formula; symmetry; system; theory; remark; result
aqueous cleavage of the Si-Si bond of SiF-Si under the dimer of a nine-atom cage cut from Si(100) and capped with H (a cluster model of silicon) by F⁻; -; plus 3 explicit H2O, etchant conc. 1 M, proceeding associatively on a path other than the lowest found; ωB97M-V/C-PCM//B3LYP-D4; "this method missed its lab check; rough, as a constrained structure stands in for a saddle"; Gibbs energy barrier at 25 °C (largest rise from the reactants or any minimum reached first) 61.4 kJ/mol
amorphous Si3N4 with 4.3 NH2 and 4.3 NH per 100 Å² of surface; -; "reaction N-H* + Hf(OiPr)4 → N-Hf(OiPr)3* + iPrOH (Hf(OiPr)4 = tetraisopropoxohafnium) at a full inhibitor layer of acetylacetone (enol) (bound by Hacac + NH2* → C5H7O2* + NH3; 3.4 per nm²), less one molecule per cell,, 1.16 nm² supercell, gas pressure 10 Pa"; transition-state theory on ωB97M-V//r2SCAN+rVV10; "not checked against measurements; from a constrained structure, not a true saddle; its edge-sharing tetrahedra may be unusually reactive; one patch of a glass that a learned potential made; the slab has a lower form; with estimated vibrations"; log10 of the reaction probability per collision (250 °C) -20.5
InGaZnO4 quenched into the amorphous state at 3 K ps⁻¹; -; O atom (neighbours Ga at 1.98 Å (which has 5 O), In at 2.16 Å (4 O), In at 2.22 Å (6 O), In at 2.32 Å (6 O)), quench 2, defect-free, rearranged to lower energy, 1 eV broadening, energies calibrated to expt. ZnO peak; LAK with a full core hole on r2SCAN geometries; "not checked against measurements; a learned potential made the glass"; "peak cross-section of the O K-edge absorption (1st of 3 peaks) 0.88 Mb; peak cross-section of the O K-edge absorption (2nd of 3 peaks) 0.88 Mb; peak cross-section of the O K-edge absorption (3rd of 3 peaks) 0.99 Mb"
MoP; P-6m2; interstitial Cu; r2SCAN; not checked against measurements; solution energy (against bulk Cu) 3.24 eV
Cu5 supported on H-capped Si(110), with a single H atom per top-layer Si atom; -; most stable 3D or vertical isomer; r2SCAN+rVV10; -; "shortest Cu-Cu distance within the cluster 2.29 Å; shortest distance to a surface H atom 1.63 Å; net Hirshfeld spin moment on the cluster 0.5 μB; adhesion energy against the free cluster frozen in this shape (positive if bound) 2.79 eV"
baddeleyite-type HfO2; -; substitutional Zr on the Hf site (Zr_Hf); DD-RSH-CAM; less sure for a partly filled d or f shell; "transition level above valence band (0/-1) 6.31 eV; transition level below conduction band (0/-1) 0.47 eV"
AlH2(N(CH3)2) adsorbed on Al-terminated θ-CuAl2(001); -; -; detailed balance with unit sticking on r2SCAN+rVV10//rev-vdW-DF2; "the same calculation in rev-vdW-DF2 missed its lab check on binding energies; some starts fell apart, so it may be short-lived"; "log10 of the desorption rate constant in s⁻¹ (200 °C) -8.4; log10 of the desorption rate constant in s⁻¹ (300 °C) -3.8; log10 of the desorption rate constant in s⁻¹ (400 °C) -0.6"
wurtzite AlN; -; substitutional Pd on the Al site (Pd_Al); r2SCAN with HSE06 band edges; "less sure for a partly filled d or f shell; the host's gap may be too narrow"; "transition level above valence band (+2/+1) 0.48 eV; transition level below conduction band (+2/+1) 5.11 eV; transition level above valence band (+1/0) 1.42 eV; transition level below conduction band (+1/0) 4.17 eV; transition level above valence band (0/-1) 2.78 eV; transition level below conduction band (0/-1) 2.82 eV"
Al2O3 (amorphous); -; one Ne atom, saddle-point configuration at one amorphous cell's Al4O4 ring bottleneck, nearest atom 1.62 Å from the center in the gas-free matrix, minimum penetrant–matrix distance Ne–O 2.19 Å; r2SCAN+rVV10; "a learned potential made the glass; bonds of the glass change"; "harmonic wavenumber of the guest with the glass held still (highest mode) 470 cm-1; harmonic wavenumber of the guest with the glass held still (2nd highest mode) 290 cm-1"
amorphous In-Ga-Zn oxide (In:Ga:Zn = 3:1:2); -; In atom (bonded to 6 O at 2.08 to 2.36 Å), defect-free, quenched sample 5; LAK on r2SCAN geometries; "such values missed their lab check, which had only other elements; a learned potential made the glass"; quadrupole coupling C_Q of ¹¹⁵In -162 MHz
CH3C(CH2)O adsorbed on the Mo(110) surface; -; -; optB88-vdW//rev-vdW-DF2; the same calculation in rev-vdW-DF2 missed its lab check; formation energy (against CH4(g), H2O(g) and H2(g)) 0.97 eV
In-Ga-Zn oxide (amorphous, 1:1:4 metal atomic ratio); -; "O atom (neighbours Ga at 1.83 Å (which has 3 O), Ga at 1.88 Å (4 O), Zn at 2.09 Å (4 O); 2.86 Å from the defect) at an O vacancy (charge +1; the missing O was bonded to 1 Ga and 2 Zn; nearest metals Ga at 1.7 Å, Zn at 1.9 Å, Zn at 2.8 Å, Ga at 3.3 Å and Zn at 3.4 Å)"; r2SCAN; "a learned potential made the glass; this form is never the stable one in HSE06"; "net s spin on the atom (in its PAW sphere) 0.004 electrons; net p spin on the atom (in its PAW sphere) 0.085 electrons"
Si2ON2; Cmc21; Ir on Si's site, with the pure elements as reservoirs; rev-vdW-DF2 with HSE06 band edges; "not converged with the cell's size; not checked against measurements"; "formation energy with Fermi level in mid gap 8.30 eV; most stable charge with Fermi level in mid gap 0.00 e"
Fe2P-type Pd2Si(11-20), Pd termination, smooth bare surface; -; terminated with the top layer 0.44 Å above the next ((Pd)) layer, (1×1) surface cell; r2SCAN; -; relaxation of the top interlayer spacing (negative if it contracts) 30.9 %
surface reaction HCOOH(ad) → HCOO(ad) + H(ad) on ethylbenzene-modified Ru(0001) (1.3 molecules nm⁻²); -; 1.59 nm² cell, PhEt: ethylbenzene; rev-vdW-DF2; "this method missed its lab check on clean surfaces' barriers; any barrier to entering the layer is left out"; energy of the transition state relative to the gas-phase reactant -0.53 eV
pristine NiSi(010) in the Pnma setting with b as the smallest lattice parameter; -; "F atom (bonded to N; one of 3 alike) of intact adsorbed NF3, surface coverage 0.89 nm⁻²"; r2SCAN ΔSCF on r2SCAN+rVV10 geometries; "its lab check passed, but had no case like this; the thin slab distorts; the surface is metastable, as it has a lower form; at best metastable, as a reacted form is lower"; core-level F 1s binding energy (from the Fermi level, calibrated to one measured line) 686.48 eV